DFT results

According to DFT-LDA, Ti3Pt2NiSi3 [P3m1] (+2% uniaxial strain along [11-20]) has a computed lowest direct band-gap energy E_dir of 1.220 eV.
According to rev-vdW-DF2, SnGe6Se3Te4 [R3m] (+0.75% biaxial strain in the (0001) plane) has a computed lowest direct band-gap energy E_dir of 0.410 eV.
At the HSE06 hybrid DFT level, Cd3STe2 [Imm2] ((001) plane strained biaxially by -3%, remaining dimensions unchanged) shows a computed lowest direct band-gap energy E_dir of 1.262 eV.
According to DFT (PBEsol), anti-K2NiF4-type K4OBr2 (ε = +3% along [110], all other strain components zero) has a computed lowest direct band-gap energy E_dir of 1.002 eV.
According to HSE06 hybrid DFT, Sn4Hg2S3Te3 [Pm] has a computed lowest direct band-gap energy E_dir of 1.120 eV.
According to evGW@r2SCAN, Li2CdTe2 [P21/m] (at a pressure of 1.5 GPa) has a computed lowest direct band-gap energy E_dir of 2.146 eV.
At the HSE06+D3 level, C4H9N [P21/c] shows a computed lowest direct band-gap energy E_dir of 5.580 eV.
At the DD-PBE0 level, cubic cesium hexabromohafnate (cell parameters taken from Cs2PoBr6) shows a computed lowest direct band-gap energy E_dir of 5.868 eV.